Calculated properties

- Co6HfZr2Si6 (space group I4/mmm, No. 139), bismuth on the silicon site (site 1 of 3), 8.33% Bi: r2SCAN+rVV10 density of states within about 0.4 eV of the Fermi level 0.525 states/eV per atom
- InB5P3As3 (space group Cm), neutral In-on-As antisite (next to 2 B), 36-atom cell: GFN1-xTB (tight binding) (remark: doubtful: it relaxed to a cell whose proportions differ from the given one's by over 8%) density of states within about 0.4 eV of the Fermi level 0.232 states/eV per atom
- Ag2ZnSi2 (space group C2/m): rev-vdW-DF2 density of states within about 0.4 eV of the Fermi level 0.322 states/eV per atom
- AgCuAl3 (space group P-3m1, No. 164): DFT (LDA) density of states within about 0.4 eV of the Fermi level 0.305 states/eV per atom
- La2IrPt3Ga4 (space group P-4m2, No. 115): DFT-PBEsol density of states within about 0.4 eV of the Fermi level 0.568 states/eV per atom
- Ca2Rh4InSb3 (space group C222, No. 21), bismuth on the antimony site (4-fold site), 1 in 9: r2SCAN+SOC density of states within about 0.4 eV of the Fermi level 0.561 states/eV per atom
- NbPt2 (space group Immm), Sb substituting for Nb, 1 in 9: r2SCAN+SOC density of states within about 0.4 eV of the Fermi level 0.566 states/eV per atom
- Fe9Al8In4 (space group P1, No. 1): DFT-HSE06 density of states within about 0.4 eV of the Fermi level 0.224 states/eV per atom, spin polarisation near the Fermi level -16.78 %, largest spin moment on one atom 2.782 μB
- Ti6VRh5 (space group C2/m, No. 12), gold on the rhodium site (next to 4 Rh, 8 Ti and 2 V), 1 in 15: mBEEF density of states within about 0.4 eV of the Fermi level 0.879 states/eV per atom
- Cr4AgZnSe8 (space group I-4m2, No. 119), bromine on the selenium site (next to 1 Ag and 3 Cr), 1 in 16: DFT-HSE06 density of states within about 0.4 eV of the Fermi level 0.175 states/eV per atom, spin polarisation near the Fermi level 47.36 %, net spin moment of the cell 23.08 μB, largest spin moment on one atom 3.151 μB
- Ba2Mg6Ge3 (space group P31m), neutral N interstitial, 33-atom cell: DFT-r2SCAN density of states within about 0.4 eV of the Fermi level 0.338 states/eV per atom
- Co6Al5CdSi3 (space group C2/m, No. 12), close pair: OFR2 density of states within about 0.4 eV of the Fermi level 0.629 states/eV per atom
- Ag3Pd3Sn2 (space group Pmm2, No. 25): DFT-r2SCAN density of states within about 0.4 eV of the Fermi level 0.378 states/eV per atom
- La8AsSe4S3 (space group R-3m, No. 166), neutral lanthanum vacancy (next to 1 As, 2 S and 3 Se), 32-atom cell: DFT-r2SCAN density of states within about 0.4 eV of the Fermi level 0.468 states/eV per atom
- TiRhCo2 (space group P4/mmm, No. 123), iridium on the rhodium site, 1 in 8: DFT-r2SCAN density of states within about 0.4 eV of the Fermi level 1.099 states/eV per atom
- RuRhAlSi (space group F-43m, No. 216): mBEEF density of states within about 0.4 eV of the Fermi level 0.323 states/eV per atom